Computed values

| Formula | Space group | Case | Theory | Remark | Result |
|---|---|---|---|---|---|
| rock-salt MgO | - | H_i-H_i associate, charge 0, atom: O with 1 H at 1.11 Å and 3 Mg at 1.92 to 1.93 Å, 1.1 Å from the defect | PBEsol ΔSCF on r²SCAN geometries | such values missed their lab check | core-level O 1s binding-energy shift (relative to the perfect crystal) -0.20 eV |
| CoSi2(111) (bare, Si-Co-Si termination) | - | O atom (bonded to C and Al, and to Si of the surface) of intact adsorbed AlMe2(OiPr), adsorbate coverage of 0.91 per nm² | r²SCAN ΔSCF on r²SCAN+rVV10 geometries | not checked against measurements; at best metastable, as a reacted form is lower | core-level O 1s binding-energy shift (relative to O bonded to C and Al in gaseous AlMe2(OiPr), after adding the adsorbate-free surface's work function) 0.48 eV; initial-state part of the O 1s shift (relative to O bonded to C and Al in gaseous AlMe2(OiPr), after adding the adsorbate-free surface's work function) 2.96 eV; final-state (screening) part of the O 1s shift (relative to O bonded to C and Al in gaseous AlMe2(OiPr), after adding the adsorbate-free surface's work function) -2.48 eV |
| beta-Ga2O3 | C2/m | vanadium on the Ga site, charge +2, on the Ga site with 4 O at 1.84 to 1.87 Å, atom: O with 1 V at 1.73 Å and 2 Ga at 1.93 to 2.12 Å, 1.7 Å from the defect | HSE06 ΔSCF on r²SCAN geometries | such values missed their lab check | core-level O 1s binding-energy shift (relative to the same site in the perfect crystal) 1.52 eV; core-level O 1s binding-energy shift (relative to the mean over O's sites in the perfect crystal) 1.65 eV |
| dielectric stack of HfO2 on nitrided SiO2 on the (001) surface of silicon | - | O atom (bonded to 2 Si at 1.61 to 1.69 Å with an angle of 133°; 1.6 Å from the defect's centre; at the Si/SiO2 interface at the channel's upper face) at a Si dangling bond (backed by two Si and one O) (charge +1; 0.9 Å into the Si from the Si/SiO2 interface at the channel's upper face) in a stack | HSE06 ΔSCF | atoms' shifts narrowly missed their lab check; one small model of the interface | core-level O 1s binding-energy shift (relative to the same atom without the defect) 0.76 eV |